Simulation summary

bismuth arsenate in I4₁/a
functional: r²SCAN
electrons per atom (filled shells, Bi 6s): 1.9
band centre from the valence band top (filled shells, Bi 6s): -8.01 eV
electrons per atom (filled shells, Bi 6p): 1.2
band centre from the valence band top (filled shells, Bi 6p): -4.30 eV
electrons per atom (filled shells, As 4s): 0.5
band centre from the valence band top (filled shells, As 4s): -8.78 eV

RbKHgBr4 in P21/m
functional: r2SCAN+rVV10
electrons per atom (filled shells, Rb 4p): 6.0
band centre from the valence band top (filled shells, Rb 4p): -9.45 eV
electrons per atom (filled shells, K 3p): 6.0
band centre from the valence band top (filled shells, K 3p): -12.16 eV
electrons per atom (filled shells, Hg 5d): 10
band centre from the valence band top (filled shells, Hg 5d): -5.64 eV

GaSn₂Sr₂ in C2/m
functional: r²SCAN
elastic constant (C11): 57.8 GPa
elastic constant (C12): 28.9 GPa
elastic constant (C13): 14.8 GPa
elastic constant (C22): 63.6 GPa
elastic constant (C23): 26.2 GPa
elastic constant (C33): 84.0 GPa

Sr2CaMg3 in P4/mmm
functional: r²SCAN
plasma frequency: 4.81 eV
rms Fermi velocity: 5.99 ×10⁵ m/s
resistivity times mean free path: 13.9 ×10⁻¹⁶ Ω m²
lowest plasma frequency: 4.71 eV
highest plasma frequency: 4.85 eV
resistivity times mean free path along best axis: 13.7 ×10⁻¹⁶ Ω m²

AsCsO₃ in P2₁/c
functional: r²SCAN
quadrupole coupling size (As): 137 MHz
highest NQR line (As): 72.1 MHz

Bi₂Sr₂Zn in Pbcm
functional: r2SCAN+rVV10
energy above hull: 0.0 meV/atom
cohesive energy: 3.00 eV/atom
density: 6.55 g/cm³
formation energy with spin-orbit coupling: -0.845 eV/atom

C₁₅H₁₅N₃O₅ in P1̄
functional: r2SCAN+rVV10
nearest neighbours (H–N): 1.02 Å
nearest neighbours (H–O): 1.03 Å
nearest neighbours (C–H): 1.08 Å
nearest neighbours (C–O): 1.23 Å
nearest neighbours (C–N): 1.33 Å
nearest neighbours (C–C): 1.38 Å

AgCl₄KTl in Cmcm
functional: r2SCAN+rVV10
mean Bader basin volume (K): 22.3 Å³
mean Bader basin volume (Tl): 31.7 Å³
mean Bader basin volume (Ag): 15.2 Å³
mean Bader basin volume (Cl): 30.5 Å³